[r²SCAN] RuCo2NiSi8 (Pmmm), +1.2% shear strain between [010] and [100]: density of states within about 0.4 eV of the Fermi level = 0.310 states/eV per atom
[r²SCAN] rock-salt indium nitride: shear modulus (Hill average) = 109.1 GPa, Young's modulus (Hill average) = 273.6 GPa, elastic constant C11 = 292.4 GPa, elastic constant C12 = 132.2 GPa, elastic constant C44 = 134.2 GPa